DFT results

Task: estimate the r2SCAN+rVV10 result for HgInIBr4 (space group C2/m).
Answer: EFG tensor eigenvalue V$_{zz}$ for Hg -22.9 ×10²¹ V/m², Hg quadrupolar asymmetry parameter η$_{Q}$ 0.16, magnitude of the Hg quadrupole coupling constant 214 MHz and highest ν$_{NQR}$(Hg) 108 MHz

Q: What does r²SCAN give for Zr$_{3}$Ni$_{2}$PtZn$_{3}$ (space group P$\bar{6}$2m)?
A: The EFG tensor eigenvalue V$_{zz}$ for Pt is 13.2 ×10²¹ V/m² and the Pt quadrupolar asymmetry parameter η$_{Q}$ is 0.00.

Q: What does r²SCAN give for Ca$_{2}$Pt$_{3}$Si (space group R$\bar{3}$m)?
A: The EFG tensor eigenvalue V$_{zz}$ for Pt is -18.4 ×10²¹ V/m² and the Pt quadrupolar asymmetry parameter η$_{Q}$ is 0.88.

Task: estimate the r²SCAN result for SrIr (space group P6$_{3}$/mmc).
Answer: EFG tensor eigenvalue V$_{zz}$ for Ir 21.6 ×10²¹ V/m² and Ir quadrupolar asymmetry parameter η$_{Q}$ 0.00

Q: What does r²SCAN give for Ca2AuZn (space group Amm2)?
A: The EFG tensor eigenvalue V$_{zz}$ for Au is 17.1 ×10²¹ V/m², the Au quadrupolar asymmetry parameter η$_{Q}$ is 0.66, the magnitude of the Au quadrupole coupling constant is 226 MHz and the highest ν$_{NQR}$(Au) is 121 MHz.

Q: What does r²SCAN give for Y$_{6}$IrS$_{4}$ (space group Cmcm)?
A: The EFG tensor eigenvalue V$_{zz}$ for Ir is -32.6 ×10²¹ V/m², the Ir quadrupolar asymmetry parameter η$_{Q}$ is 0.53, the magnitude of the Ir quadrupole coupling constant is 643 MHz and the highest ν$_{NQR}$(Ir) is 337 MHz.

Task: estimate the r²SCAN result for Zr$_{2}$MoIr (space group P4/mmm).
Answer: EFG tensor eigenvalue V$_{zz}$ for Ir 26.4 ×10²¹ V/m², Ir quadrupolar asymmetry parameter η$_{Q}$ 0.00, magnitude of the Ir quadrupole coupling constant 520 MHz and highest ν$_{NQR}$(Ir) 260 MHz

Task: estimate the r²SCAN result for Zr$_{6}$CoAu$_{2}$ (space group P$\bar{6}$2m).
Answer: EFG tensor eigenvalue V$_{zz}$ for Au 31.0 ×10²¹ V/m² and Au quadrupolar asymmetry parameter η$_{Q}$ 0.00

Q: What does r²SCAN give for Pt2Ag7Au2 (space group C2/m)?
A: The EFG tensor eigenvalue V$_{zz}$ for Pt is 3.18 ×10²¹ V/m², the Pt quadrupolar asymmetry parameter η$_{Q}$ is 0.24, the EFG tensor eigenvalue V$_{zz}$ for Au is -9.41 ×10²¹ V/m², the Au quadrupolar asymmetry parameter η$_{Q}$ is 0.46, the magnitude of the Au quadrupole coupling constant is 124 MHz and the highest ν$_{NQR}$(Au) is 64.3 MHz.

Task: estimate the r²SCAN result for PtCuZn$_{3}$ (space group C2/c).
Answer: EFG tensor eigenvalue V$_{zz}$ for Pt 2.49 ×10²¹ V/m² and Pt quadrupolar asymmetry parameter η$_{Q}$ 0.08

Task: estimate the r²SCAN result for NbNi$_{2}$Ir (space group Pmmn).
Answer: EFG tensor eigenvalue V$_{zz}$ for Ir 16.4 ×10²¹ V/m², Ir quadrupolar asymmetry parameter η$_{Q}$ 0.28, magnitude of the Ir quadrupole coupling constant 324 MHz and highest ν$_{NQR}$(Ir) 164 MHz

Q: What does r2SCAN+rVV10 give for Na$_{4}$Au$_{2}$BiSb (space group Amm2)?
A: The EFG tensor eigenvalue V$_{zz}$ for Au is -37.6 ×10²¹ V/m², the Au quadrupolar asymmetry parameter η$_{Q}$ is 0.61, the magnitude of the Au quadrupole coupling constant is 497 MHz and the highest ν$_{NQR}$(Au) is 264 MHz.

Q: What does r²SCAN give for Sc3HfIr12 (space group P4/mmm)?
A: The EFG tensor eigenvalue V$_{zz}$ for Hf is -0.88 ×10²¹ V/m², the magnitude of the Hf quadrupole coupling constant is 71.9 MHz and the highest ν$_{NQR}$(Hf) is 15.4 MHz.

Q: What does r²SCAN give for PtAg$_{2}$Au (space group C2/m)?
A: The EFG tensor eigenvalue V$_{zz}$ for Pt is -7.26 ×10²¹ V/m², the Pt quadrupolar asymmetry parameter η$_{Q}$ is 0.73, the EFG tensor eigenvalue V$_{zz}$ for Au is 12.6 ×10²¹ V/m² and the Au quadrupolar asymmetry parameter η$_{Q}$ is 0.69.

Task: estimate the r²SCAN result for Y$_{2}$PtGe$_{6}$ (space group Amm2).
Answer: EFG tensor eigenvalue V$_{zz}$ for Pt -6.85 ×10²¹ V/m² and Pt quadrupolar asymmetry parameter η$_{Q}$ 0.52

Q: What does r²SCAN give for Nb$_{2}$RuAu (space group P4/mmm)?
A: The EFG tensor eigenvalue V$_{zz}$ for Nb is -0.27 ×10²¹ V/m², the Nb quadrupolar asymmetry parameter η$_{Q}$ is 0.21, the magnitude of the Nb quadrupole coupling constant is 2.07 MHz, the highest ν$_{NQR}$(Nb) is 0.343 MHz and the EFG tensor eigenvalue V$_{zz}$ for Ru is -1.35 ×10²¹ V/m².

Task: estimate the r²SCAN result for BaIr$_{2}$AsP (space group I4mm).
Answer: EFG tensor eigenvalue V$_{zz}$ for Ir -5.74 ×10²¹ V/m² and Ir quadrupolar asymmetry parameter η$_{Q}$ 0.61

Q: What does r²SCAN give for BaPdPt$_{2}$Ga$_{4}$ (space group R$\bar{3}$m)?
A: The EFG tensor eigenvalue V$_{zz}$ for Ba is -0.33 ×10²¹ V/m², the magnitude of the Ba quadrupole coupling constant is 1.89 MHz, the highest ν$_{NQR}$(Ba) is 0.943 MHz and the EFG tensor eigenvalue V$_{zz}$ for Pd is 0.19 ×10²¹ V/m².

Task: estimate the r²SCAN result for ZrIr (space group Cmcm).
Answer: EFG tensor eigenvalue V$_{zz}$ for Ir 10.0 ×10²¹ V/m² and Ir quadrupolar asymmetry parameter η$_{Q}$ 0.62

Task: estimate the r²SCAN result for Fe2Ir (space group C2/m).
Answer: EFG tensor eigenvalue V$_{zz}$ for Ir 1.78 ×10²¹ V/m², Ir quadrupolar asymmetry parameter η$_{Q}$ 0.74, magnitude of the Ir quadrupole coupling constant 35.1 MHz and highest ν$_{NQR}$(Ir) 19.1 MHz

Q: What does r²SCAN give for ScPt2Ga (space group Cmcm)?
A: The EFG tensor eigenvalue V$_{zz}$ for Pt is 22.6 ×10²¹ V/m² and the Pt quadrupolar asymmetry parameter η$_{Q}$ is 0.82.

Q: What does r²SCAN give for AgAu$_{2}$O$_{4}$ (space group I4$_{1}$/a)?
A: The EFG tensor eigenvalue V$_{zz}$ for Ag is -5.55 ×10²¹ V/m², the EFG tensor eigenvalue V$_{zz}$ for Au is 11.1 ×10²¹ V/m², the Au quadrupolar asymmetry parameter η$_{Q}$ is 0.46, the magnitude of the Au quadrupole coupling constant is 147 MHz and the highest ν$_{NQR}$(Au) is 76.1 MHz.

Task: estimate the r²SCAN result for Y$_{2}$Fe$_{2}$RhIr$_{2}$B$_{4}$ (space group Fmmm).
Answer: EFG tensor eigenvalue V$_{zz}$ for Fe -0.73 ×10²¹ V/m² and Fe quadrupolar asymmetry parameter η$_{Q}$ 0.65

Q: What does r²SCAN give for HoIr3B2 (space group P6/mmm)?
A: The EFG tensor eigenvalue V$_{zz}$ for Ir is 16.7 ×10²¹ V/m², the Ir quadrupolar asymmetry parameter η$_{Q}$ is 0.48, the magnitude of the Ir quadrupole coupling constant is 329 MHz, the highest ν$_{NQR}$(Ir) is 171 MHz and the EFG tensor eigenvalue V$_{zz}$ for B is -0.32 ×10²¹ V/m².

Task: estimate the r2SCAN+U result for FePaOsO$_{6}$ (space group C2/c).
Answer: EFG tensor eigenvalue V$_{zz}$ for Os 3.53 ×10²¹ V/m², Os quadrupolar asymmetry parameter η$_{Q}$ 0.40, magnitude of the Os quadrupole coupling constant 73.4 MHz and highest ν$_{NQR}$(Os) 37.7 MHz

Task: estimate the r²SCAN result for Hf2Pt4Zn3 (space group C2/m).
Answer: EFG tensor eigenvalue V$_{zz}$ for Hf 17.0 ×10²¹ V/m², Hf quadrupolar asymmetry parameter η$_{Q}$ 0.19, magnitude of the Hf quadrupole coupling constant 1385 MHz and highest ν$_{NQR}$(Hf) 296 MHz

Q: What does r2SCAN+rVV10 give for Y4AuTe3 (space group Cmmm)?
A: The EFG tensor eigenvalue V$_{zz}$ for Au is 27.0 ×10²¹ V/m², the Au quadrupolar asymmetry parameter η$_{Q}$ is 0.34, the magnitude of the Au quadrupole coupling constant is 358 MHz and the highest ν$_{NQR}$(Au) is 182 MHz.

Q: What does r²SCAN give for Cs$_{3}$Ir$_{2}$H$_{9}$ (space group P6$_{3}$/mmc)?
A: The EFG tensor eigenvalue V$_{zz}$ for Ir is -20.9 ×10²¹ V/m², the Ir quadrupolar asymmetry parameter η$_{Q}$ is 0.00, the magnitude of the Ir quadrupole coupling constant is 412 MHz and the highest ν$_{NQR}$(Ir) is 206 MHz.

Q: What does r²SCAN give for YbIrGe$_{3}$ (space group I4mm)?
A: The EFG tensor eigenvalue V$_{zz}$ for Ir is -4.91 ×10²¹ V/m², the Ir quadrupolar asymmetry parameter η$_{Q}$ is 0.00, the magnitude of the Ir quadrupole coupling constant is 96.9 MHz and the highest ν$_{NQR}$(Ir) is 48.4 MHz.

Task: estimate the r²SCAN result for CsK$_{3}$Au$_{2}$H$_{6}$ (space group P$\bar{3}$m1).
Answer: EFG tensor eigenvalue V$_{zz}$ for Au 102 ×10²¹ V/m² and Au quadrupolar asymmetry parameter η$_{Q}$ 0.00

Q: What does r²SCAN give for Ba$_{2}$AuGe (space group Cmcm)?
A: The EFG tensor eigenvalue V$_{zz}$ for Au is 9.67 ×10²¹ V/m², the Au quadrupolar asymmetry parameter η$_{Q}$ is 0.36, the magnitude of the Au quadrupole coupling constant is 128 MHz and the highest ν$_{NQR}$(Au) is 65.4 MHz.

Q: What does r²SCAN give for Y$_{5}$Pt$_{2}$Au (space group I4/mcm)?
A: The EFG tensor eigenvalue V$_{zz}$ for Pt is -11.9 ×10²¹ V/m², the Pt quadrupolar asymmetry parameter η$_{Q}$ is 0.62, the EFG tensor eigenvalue V$_{zz}$ for Au is 6.77 ×10²¹ V/m², the Au quadrupolar asymmetry parameter η$_{Q}$ is 0.00, the magnitude of the Au quadrupole coupling constant is 89.5 MHz and the highest ν$_{NQR}$(Au) is 44.8 MHz.